We ran transition-state theory on HSE06-D3(BJ)//r²SCAN+rVV10 on the reaction O-H* + MoO2Cl2 → O-MoO2Cl* + HCl at a full inhibitor layer of butanethiol (bound by BuSH + OH* → C4H9S* + H2O; 3.8 per nm²) on OH-terminated monoclinic HfO₂(1̄11) (2.3 terminal and 2.3 bridging OH nm⁻²) (cell footprint 1.31 nm², gas pressure set to 10 Pa) (remark: not checked against measurements; from a constrained structure, not a true saddle; the inhibitors move aside, over an unknown barrier; the products lie above the transition state; the separated products may be too high; with estimated vibrations) and found that its log10 of the site-normalised net rate (s⁻¹) at 250 °C, parallel reactions not considered is -5.1, its log10 of the site-normalised net rate (s⁻¹) at 400 °C, parallel reactions not considered is -3.5 and its log10 of the site-normalised net rate (s⁻¹) at 550 °C, parallel reactions not considered is -2.6.
We ran transition-state theory on r²SCAN+rVV10 on the reaction MoO2Cl2 → MoO2Cl* + Cl* at a full inhibitor layer of (dimethylamino)trimethylsilane (bound by SiMe3(NMe2) → SiC3H9* + C2H6N*; 1.2 per nm²), less one molecule per cell, on tungsten (110) surface with an ordered (2×1) oxygen adlayer in three-fold hollows at half-monolayer coverage (cell footprint 1.70 nm², gas pressure set to 10 Pa) (remark: not checked against measurements; from a constrained structure, not a true saddle; the product can fall back, so it assumes a further step that takes 1 s; with estimated vibrations) and found that its log10 of the site-normalised net rate (s⁻¹) at 250 °C, parallel reactions not considered is 3.0, its log10 of the site-normalised net rate (s⁻¹) at 400 °C, parallel reactions not considered is 2.4 and its log10 of the site-normalised net rate (s⁻¹) at 550 °C, parallel reactions not considered is 1.8.
When the reaction HfCp(NMe2)3 → C11H22HfN3* + H* (by C-H scission; HfCp(NMe2)3 = (cyclopentadienyl)tris(dimethylamido)hafnium) at a full inhibitor layer of butyltrihydroxysilane (bound by Si(nBu)(OH)3 → SiC4H11O3* + ½ H2; 5.1 per nm²) on bare Ru(0001) (1.57 nm² cell, gas at 10 Pa) is calculated with transition-state theory on optB88-vdW//r²SCAN+rVV10 (remark: not checked against measurements; from a constrained structure, not a true saddle; the final products' energy is unknown; with estimated vibrations), the log10 of the site-normalised net rate (s⁻¹) at 150 °C, parallel reactions not considered is -77.5, the log10 of the site-normalised net rate (s⁻¹) at 250 °C, parallel reactions not considered is -64.0 and the log10 of the site-normalised net rate (s⁻¹) at 350 °C, parallel reactions not considered is -54.9.
When the reaction Ru(acac)2* + H2 → RuH(acac)* + Hacac on amorphous Si3N4 with 4.3 NH2 and 4.3 NH per nm², carrying the product of N-H* + Ru(acac)3 → N-Ru(acac)2* + Hacac (cell footprint 2.33 nm², gas pressure set to 10 Pa) is calculated with transition-state theory on r²SCAN+rVV10 (remark: not checked against measurements; a higher saddle may lie on the way; an approximate top, which may be no true saddle; its edge-sharing tetrahedra may be unusually reactive; one patch of a glass that a learned potential made; the slab has a lower form), the log10 of the site-normalised net rate (s⁻¹) at 150 °C, parallel reactions not considered is -15.0, the log10 of the site-normalised net rate (s⁻¹) at 250 °C, parallel reactions not considered is -10.6, the log10 of the site-normalised net rate (s⁻¹) at 350 °C, parallel reactions not considered is -7.7 and the log10 of the site-normalised net rate (s⁻¹) at 450 °C, parallel reactions not considered is -5.9.
When the reaction CoCp(CO)2 → Co(CO)2* + C5H5* (CoCp(CO)2 = dicarbonyl(cyclopentadienyl)cobalt) at a full inhibitor layer of butanethiol (bound by BuSH → C4H9S* + ½ H2; 6.1 per nm²) on bare copper(111) (cell footprint 1.48 nm², gas pressure set to 10 Pa) is calculated with transition-state theory on rev-vdW-DF2//r²SCAN+rVV10 (remark: not checked against measurements; a structure isn't fully relaxed; from a constrained structure, not a true saddle; the final products' energy is unknown; the inhibitors move aside, over an unknown barrier; with estimated vibrations), the log10 of the site-normalised net rate (s⁻¹) at 150 °C, parallel reactions not considered is -75.1, the log10 of the site-normalised net rate (s⁻¹) at 250 °C, parallel reactions not considered is -60.9 and the log10 of the site-normalised net rate (s⁻¹) at 350 °C, parallel reactions not considered is -51.2.
We ran transition-state theory on r²SCAN+rVV10 on the reaction O-H* + Hf(MeCp)2Me(OMe) → O-Hf(MeCp)2(OMe)* + CH4 (Hf(MeCp)2Me(OMe) = methoxo(methyl)bis(methylcyclopentadienyl)hafnium) on α-cristobalite SiO2(101) with 4.9 single silanols per nm² (1.63 nm² cell, gas at 10 Pa) (remark: this method missed its lab check on sticking probabilities; an upper limit; with estimated vibrations) and found that its log10 of the site-normalised net rate (s⁻¹) at 150 °C, parallel reactions not considered is -1.8, its log10 of the site-normalised net rate (s⁻¹) at 250 °C, parallel reactions not considered is -2.4, its log10 of the site-normalised net rate (s⁻¹) at 350 °C, parallel reactions not considered is -2.8 and its log10 of the site-normalised net rate (s⁻¹) at 450 °C, parallel reactions not considered is -3.1.
When the reaction C6H17N2Si* + H2O → SiMe2(NMe2)2 + OH* at a full inhibitor layer of bis(dimethylamino)dimethylsilane (bound by SiMe2(NMe2)2 → SiC6H17N2* + ½ H2; 1.2 per nm²) on bare platinum(111) (cell footprint 1.67 nm², gas pressure set to 10 Pa) is calculated with transition-state theory on r²SCAN+rVV10 (remark: this method missed its lab check on layers' densities and losses; the loss may only thin the layer), the log10 of the site-normalised net rate (s⁻¹) at 150 °C, parallel reactions not considered is -13.6, the log10 of the site-normalised net rate (s⁻¹) at 250 °C, parallel reactions not considered is -9.5, the log10 of the site-normalised net rate (s⁻¹) at 350 °C, parallel reactions not considered is -7.6 and the log10 of the site-normalised net rate (s⁻¹) at 450 °C, parallel reactions not considered is -6.3.
We ran transition-state theory on rev-vdW-DF2//r²SCAN+rVV10 on the reaction [C6H6N]* + ZrCp(NMe2)3 → NMe2* + [C6H6N]Zr(C5H5)(NMe2)2* (ZrCp(NMe2)3 = (cyclopentadienyl)tris(dimethylamido)zirconium) at a full inhibitor layer of aniline (bound by aniline → C6H6N* + ½ H2; 4.5 per nm²), less one molecule per cell, on bare TiN(100) (1.78 nm² cell, gas at 10 Pa) (remark: not checked against measurements; a product has no bond to the surface, and might desorb; other bonds change too; with estimated vibrations) and found that its log10 of the site-normalised net rate (s⁻¹) at 150 °C, parallel reactions not considered is -27.9, its log10 of the site-normalised net rate (s⁻¹) at 250 °C, parallel reactions not considered is -24.0 and its log10 of the site-normalised net rate (s⁻¹) at 350 °C, parallel reactions not considered is -21.2.